Task: estimate the r2SCAN+rVV10 result for ordered In0.5Al0.5S in No. 15.
Answer: formation energy from the elements -0.9 eV/atom

Task: estimate the r2SCAN+rVV10 result for Rb2MoO2S2 in No. 15.
Answer: formation energy from the elements -1.7 eV/atom

Task: estimate the r2SCAN result for Ti4Mn2Ge5 in No. 72.
Answer: formation energy from the elements -0.5 eV/atom

Task: estimate the r2SCAN+U+rVV10 result for Co2InBr8 in C2/m.
Answer: formation energy from the elements -0.6 eV/atom

Q: What does r2SCAN give for Ag4Au3In2 in No. 2?
A: The formation energy from the elements is -0.1 eV/atom.

Task: estimate the r2SCAN+rVV10 result for SrAu2SnS4 in No. 23.
Answer: formation energy from the elements -0.8 eV/atom

Task: estimate the r2SCAN+rVV10 result for FrGeAt3 in No. 160.
Answer: formation energy from the elements -0.7 eV/atom

Q: What does r2SCAN give for HfPd5In4 in No. 123?
A: The formation energy from the elements is -0.6 eV/atom.

Task: estimate the r2SCAN+rVV10 result for Rb3Ho2SbTe6 in C2/m.
Answer: formation energy from the elements -1.3 eV/atom

Task: estimate the r2SCAN result for Cs2NbO4H in No. 36.
Answer: formation energy from the elements -2.2 eV/atom

Task: estimate the r2SCAN+rVV10 result for Ba2As3 in No. 14.
Answer: formation energy from the elements -1.1 eV/atom

Task: estimate the r2SCAN result for NaMgRuCl6 in No. 163.
Answer: formation energy from the elements -1.5 eV/atom

Q: What does r2SCAN give for HoPaN2Se in No. 107?
A: The formation energy from the elements is -2.1 eV/atom.

Task: estimate the r2SCAN result for Mg2Ir2Ge in No. 127.
Answer: formation energy from the elements -0.4 eV/atom

Task: estimate the r2SCAN result for TiPt4Zn3 in No. 51.
Answer: formation energy from the elements -0.8 eV/atom

Q: What does r2SCAN give for PbAlRuO6 in P-31c?
A: The formation energy from the elements is -1.7 eV/atom.

Task: estimate the r2SCAN+rVV10 result for RbHg2Se2I in No. 63.
Answer: formation energy from the elements -0.7 eV/atom

Q: What does r2SCAN give for Cu3Zn in P63/mmc?
A: The formation energy from the elements is -0.1 eV/atom.
Measurements on Cu3Zn (phase not stated) find a formation enthalpy of -30.1 kJ/mol (298 K).

Task: estimate the r2SCAN+rVV10 result for NaScPaSe4 in Imma.
Answer: formation energy from the elements -1.7 eV/atom

Task: estimate the r2SCAN+rVV10 result for FrPd2S3 in No. 166.
Answer: formation energy from the elements -0.7 eV/atom

Q: What does r2SCAN give for SrRh in No. 63?
A: The formation energy from the elements is -0.2 eV/atom.

Task: estimate the r2SCAN result for Nb2Mn3Ir in No. 194.
Answer: formation energy from the elements -0.3 eV/atom

Task: estimate the r2SCAN+rVV10 result for C11H12O4 in P-1.
Answer: formation energy from the elements -0.3 eV/atom

Task: estimate the r2SCAN+rVV10 result for CsCaTbBr6 in No. 163.
Answer: formation energy from the elements -2.2 eV/atom